We ran RPBE on rescaled rev-vdW-DF2 geometries on subsurface interstitial O under the Rh(100) surface (the most weakly bound atom of an adsorbed layer of 5.2 O atoms/nm² (3 per cell), with the others left on the surface, most stable site 2.15 to 4.3 Å deep) (remark: the same calculation in rev-vdW-DF2 missed its lab check on pure metals; metastable, as a structure with another adatom moved lies lower) and found that its energy relative to O on the surface is 3.29 eV.